Simulation summary

When an O atom (bonded to 2 In and 2 Zn; 3.05 Å from the defect) at interstitial H (charge -1; as a hydroxyl; nearest metals In at 2.5 Å, Zn at 2.6 Å, In at 2.6 Å, Ga at 2.8 Å and Zn at 2.8 Å) in amorphous InGaZnO4 (cooled at 3 K/ps) is calculated with DFT (r2SCAN) (remark: not checked against measurements; a learned potential made the glass; it may ionize in a larger cell; metals trap two of the electrons, and in HSE06 such forms are almost never as stable as charge +1; without the cell's charged background, about 0.2 eV higher per unit of positive charge; with the core hole its sign may differ), the initial-state chemical shift of the O 1s binding energy from its mean in the defect-free film is -0.51 eV and the O 1s BE shift (initial state only, same atom, defective minus pristine) is -0.65 eV.